We ran r²SCAN+U+rVV10 on CaMn3Br8 (space group R-3m) and found that its magnetic transition temperature (MFA) is 10 K and its Weiss constant θ is 4.6 K. When KSn2(PO4)3 (space group R-3c) is calculated with r²SCAN, the pressure derivative of the band gap is 103 meV/GPa, the theoretical change in band gap per unit volumetric strain is -13.9 eV, the theoretical logarithmic volume derivative of the minimum direct bandgap is -13.9 eV and the modulus of hydrostatic compression is 136 GPa. We ran r²SCAN on Ba2NiRhIn4 (space group Amm2) and found that its Re ε_r at 633 nm wavelength is -3.1 and its imaginary relative permittivity (2nk) at 633 nm is 12. When Y3In2Al (space group P4/mmm) is calculated with r²SCAN, the energy width ΔE of the hyperbolic window is 0.00 eV and the average interband ε₂ between 800 and 2500 nm is 29. We ran r²SCAN on Ni3CuBe2 (space group P4/mmm) and found that its distance between the nearest nickel and beryllium atoms is 2.21 angstrom and its distance between the nearest nickel and copper atoms is 2.48 angstrom. When Mn2Fe4GeSi (space group P-4m2) is calculated with r²SCAN, the Bader volume averaged over Mn sites is 10.8 Å3, the Bader volume averaged over Fe sites is 11.4 Å3, the Bader volume averaged over Ge sites is 15.0 Å3 and the Bader volume averaged over Si sites is 13.8 Å3. We ran r²SCAN+rVV10 on C11H9CdN7O4 (space group P-1) and found that its E_hull is 406 meV per atom, its E_coh is 4.82 eV per atom and its density is 2.11 g/cc. We ran r²SCAN on BaCdBe2Cl8 (space group R-3) and found that its distance between the nearest beryllium and chlorine atoms is 2.01 angstrom, its distance between the nearest cadmium and chlorine atoms is 2.64 angstrom and its distance between the nearest barium and chlorine atoms is 3.41 angstrom. We ran r²SCAN on EuIrIn4 (space group Cmcm) and found that its worst-axis resistivity scaling figure of merit ρ_0 × λ is 27.5 ×10⁻¹⁶ Ω m². We ran r²SCAN on Sr4Pt3Au (space group Pmm2) and found that its cell volume per atom is 27.0 Å³/atom. We ran r²SCAN on Cu3Au8Al2 (space group C2/m) and found that its CIE 1976 lightness is 83, its a* value is 0.00, its b* value is 7 and its chroma (C*_ab) is 7. When K2CdHBr5 (space group Cmc21) is calculated with HSE, the theoretical E_gap is 3.96 eV. We ran r²SCAN on Nb2CrCo3 (space group R-3m) and found that its cell volume per atom is 13.2 Å³/atom. We ran r²SCAN on IrPdGe2 (space group P21/m) and found that its worst-axis resistivity scaling figure of merit ρ_0 × λ is 43.4 ×10⁻¹⁶ Ω m². When Tl3Ca2HgF9 (space group P-3m1) is calculated with r²SCAN, the E_hull is 54 meV per atom, the E_coh is 3.99 eV per atom, the density is 6.58 g/cc and the formation energy per atom including spin-orbit coupling is -2.693 eV per atom. When Hf3Pd4Zn4 (space group Immm) is calculated with r²SCAN, the PDOS(E_F) of hafnium 5d orbitals per eV per atom of Hf is 1.19, the PDOS(E_F) of palladium 4d orbitals per eV per atom of Pd is 0.27 and the PDOS(E_F) of zinc 3d orbitals per eV per atom of Zn is 0.011.